Calculated properties

Formula & Space group & Case & Functional & Remark & Work function [eV] \\
\hline
tetragonal Ba2O4Sc & I4/mmm & (100) surface plane, film thickness 10.3 Å & DFT-r2SCAN & - & 4.57 \\
NiY2Zn & - & (110)-oriented film, t ≈ 10 Å, outermost Y atoms replaced with Sc & HSE12 & - & 3.46 \\
V4NiGa & Cmmm & (100) surface, 5.9 Å film & HISS & - & 4.39 \\
trigonal Au3Rh2Zn4 & P-3m1 & (10-10) surface plane, film thickness 11.1 Å & DFT-PBEsol & - & 4.78 \\
monoclinic C4HfMoZr2 & C2/m & (010) surface plane, film thickness 4.8 Å & v2-sregTM & - & 3.68 \\
cubic IrNbTiV & F-43m & (110) surface plane, film thickness 8.7 Å & SOGGA & - & 4.45 \\
cubic MgPd2Sb & Fm-3m & (110) surface plane, film thickness 9.1 Å & DFT-HSE06 & - & 4.32 \\
AlY4Zn & - & (101)-oriented film, ≈10-Å-thick layer & MS-PBEl & - & 2.79 \\
L12 Pt3Sn & - & (111) surface plane, film thickness 11.6 Å & DFT-r2SCAN & - & 5.24 \\
Hf5S7Se3 & - & Br substituting for S (site 6 of 7) in a sheet, 1 in 14 & MS-PBEl & doubtful & 4.76 \\
tetragonal LaMgPdSi2 & I-4m2 & (100) surface plane, film thickness 12.5 Å & r²SCAN+D3(BJ)-ATM+SOC & - & 3.77 \\
monoclinic CrN6Ti5 & C2/m & (010) surface plane, film thickness 8.9 Å & DFT-r2SCAN & not the ground state & 3.08 \\
cubic VW3 & Fm-3m & (110) surface plane, film thickness 8.8 Å & DFT-HSE06 & - & 4.88 \\
monoclinic GaLa2Ni2 & C2/c & (100) surface plane, film thickness 13.6 Å & DFT-r2SCAN & - & 2.32 \\
rhombohedral CN3Ti2V2 & R-3m & (11-20) surface plane, film thickness 5.9 Å & DFT-PBEsol & - & 3.83 \\
hexagonal AuBaGe & P-6m2 & (11-20) surface plane, film thickness 4.4 Å & DFT-PBEsol & - & 3.35 \\